First-principles data

Q: What does DFT (PBE) give for Ba₂LuBiO₆ [No. 87]?
A: The net spin moment is 0.00 μ_B/atom.

Task: estimate the r2SCAN meta-GGA result for TiVMn [Cmcm].
Answer: net spin moment 0.11 μ_B/atom

Task: estimate the DFT (PBE) result for Sr₂BN₂Br [No. 166].
Answer: net spin moment 0.00 μ_B/atom

Task: estimate the DFT (PBE) result for NdTeCl [No. 129] (remark: 4f moments left out).
Answer: net spin moment 0.00 μ_B/atom

Task: estimate the PBE0 result for Cs2HgCdF6 [Fm-3m].
Answer: net spin moment 0.00 μ_B/atom

Q: What does r2SCAN meta-GGA give for ceria (cerium dioxide)?
A: The net spin moment is 0.00 μ_B/atom.

Task: estimate the r2SCAN meta-GGA result for TaP2 [Cmc21].
Answer: net spin moment 0.00 μ_B/atom

Q: What does HSEsol give for MgCdSe₂ [No. 156]?
A: The net spin moment is 0.00 μ_B/atom.